DFT results

## Ba<sub>2</sub>MnCoO<sub>6</sub> in #164
LAK results
remark: doubtful: it includes the strain energy of another functional's geometry
BaCoO<sub>3</sub>–BaMnO<sub>3</sub> mixing energy (P63/mmc endmembers as reference): 19.60 meV per atom